Calculations on a substitutional vanadium atom in C (space group Fd-3m, no. 227) (charge -1, 2 unpaired electrons, no free-carrier scattering) with PBEsol (partly with r²SCAN force constants) + T-matrix and Boltzmann transport (remark: the same calculation in r2SCAN missed its lab check on dopants that give free carriers; leaves out scattering by the defect's spin or reorientation; from a small supercell, whose images affect the defect strongly) yield a lattice contribution to the thermal conductivity at 300 K with 1 × 10¹⁷ defects per cm³ of 2290 W m⁻¹ K⁻¹, a lattice thermal conductivity at 300 K for a defect concentration of 1 × 10¹⁸ cm⁻³ of 2140 W m⁻¹ K⁻¹, a lattice thermal conductivity at 300 K for a defect concentration of 1 × 10¹⁹ cm⁻³ of 1490 W m⁻¹ K⁻¹ and a kph (300 K, defect conc. 1e20 cm⁻³) of 547 W m⁻¹ K⁻¹.
With r²SCAN + T-matrix and Boltzmann transport, we obtain for Ta on C's site in 3C-SiC (space group F-43m) (charge +1, Ta relaxed off the site, no free-carrier scattering, 1e20 defects/cm³) (remark: this method missed its lab check on dopants that give free carriers; may not be converged in the phonon mesh) a lattice thermal conductivity κL at 300 K in the mass-only approximation for defect scattering of 169 W m⁻¹ K⁻¹.